{"formula": "amorphous InGaZnO4", "case": "O atom (bonded to 1 Ga and 3 Zn; 3.77 Å from the defect) at an O vacancy (charge 0; the missing O was bonded to 2 In, 1 Ga and 1 Zn; nearest metals In at 1.8 Å, Zn at 1.9 Å, Ga at 2.2 Å, In at 2.7 Å and Zn at 3.2 Å)", "xc": "r2SCAN meta-GGA", "remark": "such values missed their lab check; a learned potential made the glass", "quadrupole coupling C_Q of ¹⁷O [MHz]": 4.86, "field-gradient asymmetry η": 0.61}
{"formula": "non-crystalline In–Ga–Zn oxide with [In]:[Ga]:[Zn] = 2:2:1", "case": "O atom (bonded to 3 Ga at 1.85 to 1.99 Å) (the higher in coupling of 2 such), defect-free, melt-quenched sample 7", "xc": "HSE06 on r2SCAN geometries", "remark": "such values missed their lab check; a learned potential made the glass", "quadrupole coupling C_Q of ¹⁷O [MHz]": 5.92}
{"formula": "amorphous Ga-Zn oxide (Ga:Zn = 2:1)", "case": "O atom (bonded to 2 Ga and 2 Zn at 1.87 to 2.15 Å), defect-free, quenched sample 1", "xc": "LAK on r2SCAN geometries", "remark": "such values missed their lab check; a learned potential made the glass", "quadrupole coupling C_Q of ¹⁷O [MHz]": 1.97}
{"formula": "amorphous In-Ga-Zn oxide (In:Ga:Zn = 3:1:1)", "case": "O atom (bonded to 1 In, 1 Ga and 1 Zn at 1.83 to 2.06 Å), defect-free, quenched sample 3", "xc": "r2SCAN meta-GGA", "remark": "such values missed their lab check; a learned potential made the glass", "quadrupole coupling C_Q of ¹⁷O [MHz]": 5.71, "field-gradient asymmetry η": 0.64}
{"formula": "In-Zn-O in the amorphous phase (In:Zn at. ratio 1:2)", "case": "O atom (bonded to 1 In and 3 Zn; 3.70 Å from the defect) at interstitial H (charge +1; as a hydroxyl; nearest metals Zn at 2.4 Å, Zn at 2.6 Å, Zn at 2.6 Å, In at 2.7 Å and In at 2.8 Å)", "xc": "LAK on r2SCAN geometries", "remark": "such values missed their lab check; a learned potential made the glass", "quadrupole coupling C_Q of ¹⁷O [MHz]": 3.04}
{"formula": "non-crystalline In–Ga–Zn oxide with [In]:[Ga]:[Zn] = 4:1:1", "case": "O atom (bonded to 3 In and 1 Ga; 2.64 Å from the defect) at an O vacancy holding one H (charge +1; as H on metal; the missing O was bonded to 2 In and 2 Ga; nearest metals Ga at 1.8 Å, Ga at 2.0 Å, In at 2.3 Å, In at 2.4 Å and Ga at 3.4 Å)", "xc": "HSE06 on r2SCAN geometries", "remark": "such values missed their lab check; a learned potential made the glass", "quadrupole coupling C_Q of ¹⁷O [MHz]": 3.48}
{"formula": "non-crystalline In–Ga–Zn oxide with [In]:[Ga]:[Zn] = 1:3:2", "case": "O atom (bonded to 3 Ga and 1 Zn at 1.94 to 2.07 Å), defect-free, melt-quenched sample 3", "xc": "r2SCAN with semicore states", "remark": "such values missed their lab check; a learned potential made the glass", "quadrupole coupling C_Q of ¹⁷O [MHz]": -1.94}
{"formula": "non-crystalline In–Ga–Zn oxide with [In]:[Ga]:[Zn] = 4:2:3", "case": "O atom (bonded to 1 In, 1 Ga and 1 Zn; 3.52 Å from the defect) at interstitial H (charge -1; as a hydroxyl; nearest metals Zn at 2.3 Å, Zn at 2.5 Å, Zn at 2.7 Å, In at 2.7 Å and In at 2.8 Å)", "xc": "r2SCAN meta-GGA", "remark": "such values missed their lab check; a learned potential made the glass; it may ionize in a larger cell; metals trap two of the electrons, and in HSE06 such forms are almost never as stable as charge +1", "quadrupole coupling C_Q of ¹⁷O [MHz]": 5.22, "field-gradient asymmetry η": 0.64}